Relaxed structures from a DFT study of C on O's site next to Ca on Al's site in Al2O3 (R-3c)

They can include metastable forms, forms that only their symmetry keeps from distorting, and reference structures, such as a clean host or a free molecule. Many lattices were held, and may come from another functional. Learned potentials proposed many of the starting structures, and made any amorphous part.

A supercell with the defect (75 Al, 1 C, 1 Ca and 113 O atoms, charge -1, net moment 2 μB), relaxed in HSE06:
190
Lattice="4.7596 10.9917 -4.3321 7.1393 -9.6178 -4.3321 -11.8989 -1.374 -4.3321" pbc="T T T"
Al -0.003 -0.023 -11.087
Al 0.018 -2.778 -10.619
Al -2.376 1.377 -10.583
Al 2.376 1.37 -10.591
O -3.119 -5.391 -9.751
O -0.92 -4.145 -9.77
O -3.101 -2.878 -9.771
O 1.663 -2.87 -9.758
O -0.7 -1.302 -9.837
O 4.04 -1.263 -9.75
O 1.472 -0.016 -9.754
O -0.908 4.154 -9.799
O -3.297 0.011 -9.724
O 6.21 0.009 -9.73
O -0.732 1.261 -9.72
O 4.022 1.258 -9.745
O -3.103 2.849 -9.707
O 1.657 2.856 -9.749
O -3.105 5.394 -9.745
Al -2.342 -1.416 -8.956
Al -4.771 -5.497 -8.907
Al 0.001 -5.5 -8.907
Al 2.404 -1.399 -8.907
Al 7.14 -1.37 -8.905
Al -4.814 2.736 -8.895
Al 4.757 2.738 -8.896
Al 0.021 2.797 -8.902
Al -2.371 6.893 -8.905
Al 0.068 -0.045 -8.46
Al -4.76 -8.244 -8.421
Al -2.385 -4.175 -8.435
Al 2.387 -4.129 -8.424
Al -4.809 -0.033 -8.432
Al 4.76 0 -8.419
Al 9.52 0 -8.428
Al 2.413 4.132 -8.419
Al -2.372 4.178 -8.435
Al -4.754 8.242 -8.431
O -1.48 -0.424 -7.692
O -3.845 -9.625 -7.575
O -6.409 -8.358 -7.571
O -1.667 -8.363 -7.574
O -4.028 -6.76 -7.589
O 0.721 -6.759 -7.566
O -6.221 -5.49 -7.594
O -1.455 -5.527 -7.585
O 0.741 -4.254 -7.585
O -4.042 -4.245 -7.596
O 5.493 -4.224 -7.575
O -1.627 -2.779 -7.579
O -6.415 -2.636 -7.582
O 3.134 -2.645 -7.589
O 7.862 -2.63 -7.583
O -3.835 -1.412 -7.637
O 0.979 -1.417 -7.601
O 5.683 -1.371 -7.579
O 10.443 -1.385 -7.604
O -6.457 -0.129 -7.583
O 3.114 -0.114 -7.58
O 7.869 -0.104 -7.571
O -4.339 1.493 -7.615
O 0.72 1.476 -7.577
O 5.481 1.481 -7.587
O 10.245 1.488 -7.579
O 3.306 2.738 -7.581
O -6.305 2.808 -7.564
O 8.064 2.751 -7.568
O -1.285 3.012 -7.625
O -4.023 4.003 -7.574
O 5.479 4.016 -7.579
O 0.828 4.053 -7.562
O -6.403 5.615 -7.592
O 3.126 5.623 -7.584
O -1.64 5.657 -7.589
O -3.835 6.871 -7.585
O 0.929 6.877 -7.58
O -6.399 8.127 -7.609
O -1.652 8.152 -7.584
O -4.035 9.727 -7.579
O 3.295 -5.465 -7.536
Ca -2.349 1.339 -7.018
Al -7.123 -6.865 -6.736
Al -2.389 -6.877 -6.734
Al 2.372 -6.851 -6.712
Al 0.041 -2.78 -6.748
Al -4.753 -2.738 -6.742
Al 4.767 -2.75 -6.737
Al 9.515 -2.746 -6.749
Al -7.149 1.387 -6.741
Al 2.367 1.368 -6.733
Al 7.128 1.386 -6.736
Al -4.748 5.486 -6.739
Al 0.015 5.498 -6.746
Al 4.764 5.5 -6.736
Al -2.385 9.62 -6.732
Al -4.75 -5.476 -6.272
Al -0.003 -5.511 -6.255
Al -2.281 -1.506 -6.336
Al -7.146 -1.369 -6.257
Al 2.386 -1.381 -6.26
Al 7.138 -1.371 -6.262
Al -9.531 2.745 -6.26
Al 4.738 2.748 -6.264
Al -2.368 6.875 -6.265
Al 2.379 6.88 -6.262
Al 7.143 6.867 -6.256
Al 2.382 -9.604 -6.217
Al 4.757 -5.494 -6.246
Al -4.774 2.738 -6.233
Al 0.004 2.771 -6.236
O 6.376 2.631 -5.461
O 4.032 -9.727 -5.393
O 1.643 -8.129 -5.38
O 6.408 -8.13 -5.403
O -0.921 -6.881 -5.409
O 3.835 -6.859 -5.384
O -3.097 -5.613 -5.426
O 1.648 -5.612 -5.399
O 6.408 -5.607 -5.406
O -5.493 -4.002 -5.424
O -0.709 -4.037 -5.403
O 4.042 -4.008 -5.402
O -3.304 -2.811 -5.438
O 1.494 -2.773 -5.422
O -8.067 -2.744 -5.417
O 6.218 -2.743 -5.419
O -10.251 -1.492 -5.411
O -5.503 -1.482 -5.402
O -0.651 -1.543 -5.426
O 4.032 -1.489 -5.416
O -7.887 0.11 -5.412
O 1.651 0.104 -5.414
O 6.395 0.11 -5.421
O -10.449 1.373 -5.407
O -5.739 1.394 -5.384
O 3.826 1.37 -5.415
O -7.898 2.638 -5.401
O 1.66 2.639 -5.409
O -5.495 4.241 -5.411
O 4.016 4.242 -5.425
O -0.72 4.263 -5.397
O -3.295 5.506 -5.416
O 1.463 5.513 -5.405
O 6.211 5.499 -5.416
O -0.724 6.773 -5.417
O 4.032 6.766 -5.42
O 1.653 8.361 -5.41
O 6.415 8.352 -5.423
O 3.836 9.622 -5.418
C -3.096 -0.096 -5.331
O -0.854 1.424 -5.308
O -3.186 2.694 -5.309
Al 4.759 -8.239 -4.563
Al -2.372 -4.133 -4.575
Al 2.392 -4.129 -4.566
Al -9.529 -0.007 -4.574
Al -0.017 0.001 -4.574
Al 4.737 -0.004 -4.57
Al -2.385 4.136 -4.56
Al 2.375 4.126 -4.574
Al 4.763 8.254 -4.586
Al -4.838 0.041 -4.489
Al 2.375 -6.872 -4.074
Al 0.011 -2.754 -4.099
Al -4.749 -2.737 -4.099
Al 4.76 -2.745 -4.091
Al -7.173 1.39 -4.087
Al -2.414 1.433 -4.09
Al 2.368 1.373 -4.086
Al -0.001 5.502 -4.095
Al 4.731 5.516 -4.092
O -1.651 -2.852 -3.255
O 3.287 -0.011 -3.252
O 3.083 5.39 -3.257
O 3.114 -5.388 -3.232
O 0.933 -4.121 -3.245
O 3.114 -2.862 -3.245
O -4.067 -1.276 -3.189
O 0.727 -1.267 -3.247
O -6.248 0.018 -3.225
O -1.461 0.01 -3.234
O -4.061 1.284 -3.164
O 0.746 1.257 -3.211
O -1.66 2.883 -3.213
O 3.097 2.862 -3.246
O 0.915 4.121 -3.245
Al -2.386 -1.363 -2.417
Al 2.372 -1.378 -2.41
Al -0.005 2.745 -2.404
Al -0.002 0.004 -1.928

A supercell with the defect (75 Al, 1 C, 1 Ca and 113 O atoms, charge -1), relaxed in HSE06:
190
Lattice="4.7596 10.9917 -4.3321 7.1393 -9.6178 -4.3321 -11.8989 -1.374 -4.3321" pbc="T T T"
Al -0.004 -0.02 -11.081
Al 0.014 -2.773 -10.612
Al -2.378 1.373 -10.578
Al 2.377 1.367 -10.589
O -3.122 -5.388 -9.751
O -0.925 -4.14 -9.766
O -3.106 -2.875 -9.766
O 1.661 -2.866 -9.756
O -0.705 -1.299 -9.822
O 4.043 -1.26 -9.751
O 1.47 -0.016 -9.753
O 6.229 0.015 -9.759
O -0.911 4.144 -9.795
O -3.301 0.004 -9.728
O -0.731 1.255 -9.724
O 4.028 1.258 -9.748
O -3.107 2.848 -9.712
O 1.656 2.855 -9.747
O -3.107 5.388 -9.743
Al -4.774 -5.497 -8.908
Al -0.006 -5.495 -8.904
Al -2.348 -1.414 -8.944
Al 2.402 -1.393 -8.906
Al 7.141 -1.363 -8.912
Al -4.806 2.733 -8.89
Al 4.758 2.74 -8.896
Al 0.016 2.784 -8.902
Al -2.376 6.884 -8.906
Al 0.054 -0.042 -8.451
Al -4.762 -8.244 -8.42
Al -2.392 -4.169 -8.431
Al 2.382 -4.125 -8.421
Al -4.806 -0.028 -8.432
Al 4.761 0.003 -8.425
Al 9.52 0.002 -8.424
Al 2.409 4.128 -8.419
Al -2.372 4.166 -8.433
Al -4.757 8.24 -8.429
O -1.506 -0.406 -7.672
O -3.844 -9.626 -7.574
O -6.41 -8.361 -7.569
O -1.667 -8.363 -7.572
O -4.029 -6.76 -7.587
O 0.716 -6.754 -7.568
O -6.225 -5.496 -7.596
O -1.461 -5.523 -7.583
O -4.049 -4.244 -7.596
O 0.732 -4.248 -7.583
O 5.492 -4.221 -7.576
O -1.642 -2.766 -7.574
O -6.425 -2.645 -7.594
O 3.128 -2.641 -7.589
O 7.864 -2.628 -7.585
O -3.844 -1.403 -7.619
O 0.969 -1.411 -7.596
O 5.684 -1.367 -7.587
O 10.44 -1.384 -7.601
O -6.456 -0.132 -7.584
O 3.115 -0.114 -7.584
O 7.869 -0.106 -7.577
O -4.308 1.486 -7.602
O 0.727 1.476 -7.582
O 5.485 1.479 -7.589
O 10.245 1.486 -7.578
O 3.309 2.737 -7.583
O 8.063 2.748 -7.569
O -6.296 2.801 -7.565
O -1.298 2.981 -7.626
O -4.026 4.004 -7.573
O 5.48 4.014 -7.576
O 0.819 4.051 -7.56
O -6.405 5.614 -7.588
O -1.643 5.65 -7.587
O 3.124 5.619 -7.583
O -3.834 6.872 -7.583
O 0.928 6.876 -7.581
O -6.402 8.127 -7.602
O -1.645 8.146 -7.583
O -4.033 9.725 -7.579
O 3.292 -5.457 -7.532
Ca -2.331 1.338 -6.898
Al -7.128 -6.869 -6.735
Al -2.39 -6.877 -6.732
Al 2.371 -6.845 -6.716
Al 0.024 -2.772 -6.745
Al -4.775 -2.744 -6.746
Al 4.765 -2.746 -6.741
Al 9.515 -2.746 -6.747
Al -7.154 1.384 -6.745
Al 2.371 1.366 -6.734
Al 7.13 1.382 -6.737
Al -4.75 5.49 -6.736
Al 0.011 5.501 -6.743
Al 4.764 5.498 -6.735
Al -2.38 9.618 -6.736
Al -4.753 -5.486 -6.272
Al -0.005 -5.507 -6.255
Al -2.323 -1.497 -6.315
Al -7.174 -1.381 -6.268
Al 2.382 -1.381 -6.26
Al 7.137 -1.373 -6.265
Al -9.534 2.745 -6.259
Al 4.741 2.747 -6.262
Al -2.369 6.873 -6.263
Al 2.381 6.878 -6.262
Al 7.141 6.863 -6.254
Al 2.393 -9.577 -6.245
Al 4.755 -5.494 -6.244
Al -4.782 2.749 -6.235
Al 0.028 2.785 -6.235
O 6.38 2.629 -5.453
O 4.035 -9.73 -5.4
O 1.638 -8.125 -5.38
O 6.409 -8.13 -5.4
O -0.923 -6.879 -5.409
O 3.834 -6.854 -5.377
O -3.101 -5.616 -5.424
O 1.644 -5.61 -5.4
O 6.408 -5.607 -5.405
O -5.498 -4.019 -5.425
O -0.715 -4.034 -5.403
O 4.037 -4.007 -5.403
O -8.079 -2.757 -5.418
O -3.314 -2.818 -5.436
O 1.485 -2.77 -5.421
O 6.216 -2.744 -5.424
O -10.25 -1.496 -5.405
O -5.561 -1.528 -5.408
O -0.67 -1.536 -5.42
O 4.029 -1.49 -5.422
O -7.894 0.109 -5.415
O 1.655 0.105 -5.413
O 6.397 0.107 -5.422
O -10.449 1.376 -5.403
O -5.753 1.396 -5.398
O 3.832 1.367 -5.416
O -7.902 2.642 -5.4
O 1.683 2.647 -5.413
O -5.502 4.246 -5.41
O 4.021 4.242 -5.423
O -0.721 4.271 -5.4
O -3.298 5.508 -5.413
O 1.464 5.514 -5.405
O 6.211 5.496 -5.413
O -0.723 6.776 -5.418
O 4.031 6.764 -5.417
O 6.41 8.347 -5.42
O 1.652 8.365 -5.42
O 3.841 9.619 -5.41
O -0.787 1.473 -5.286
O -3.202 2.704 -5.3
C -3.113 -0.079 -5.212
Al 4.758 -8.239 -4.563
Al -2.372 -4.138 -4.573
Al 2.386 -4.129 -4.566
Al -9.531 -0.007 -4.572
Al -4.901 -0.002 -4.56
Al -0.016 0.012 -4.572
Al 4.74 -0.009 -4.575
Al -2.387 4.138 -4.554
Al 2.38 4.13 -4.572
Al 4.763 8.25 -4.58
Al 2.375 -6.873 -4.076
Al -4.752 -2.754 -4.114
Al 0.01 -2.751 -4.098
Al 4.754 -2.752 -4.096
Al -7.179 1.397 -4.088
Al -2.405 1.42 -4.087
Al 2.37 1.374 -4.087
Al -0.001 5.504 -4.094
Al 4.736 5.514 -4.091
O -1.647 -2.857 -3.252
O -4.003 -1.256 -3.273
O 3.284 -0.015 -3.252
O 3.087 5.39 -3.255
O 3.11 -5.389 -3.232
O 0.929 -4.123 -3.245
O 3.109 -2.866 -3.246
O 0.731 -1.27 -3.246
O -6.246 0.009 -3.243
O -1.44 0.005 -3.218
O -4.066 1.297 -3.151
O 0.76 1.257 -3.197
O -1.663 2.885 -3.21
O 3.099 2.863 -3.245
O 0.916 4.122 -3.246
Al -2.364 -1.367 -2.404
Al 2.367 -1.386 -2.409
Al -0.005 2.744 -2.405
Al 0.006 0.005 -1.923
